Simulation summary

AgAuSn8 (C222) was studied in r²SCAN, where its formation energy equals 0.09 eV/atom. rhombohedral Ba1 Ga1 Ni1 Zn1 (#160) was studied in LDA, where its formation energy equals -0.29 eV/atom. orthorhombic C1 Mo3 N1 Ta1 (#44) was studied in PET-OMAD-S (machine-learned potential), where its formation energy equals -0.40 eV/atom. Within r2SCAN+SOC, trigonal Ag5 Cu1 (#164) is found to have a formation energy of 0.05 eV/atom. tetragonal Ge2 Pt1 Si1 Sr1 (#107) was studied in r2SCAN+rVV10, where its formation energy equals -0.68 eV/atom. YMoO4 (C2/c) was studied in GGA-PBEsol, where its formation energy equals -2.73 eV/atom. cinnabar-type mercury selenide (#154) was studied in r2SCAN+D3(BJ), where its formation energy equals -0.26 eV/atom. Experimentally, HgSe (F-43m) has a formation enthalpy of -59.5 kJ/mol (298 K). Within LDA, hexagonal Al1 B1 Ta2 (#194) is found to have a formation energy of -0.47 eV/atom.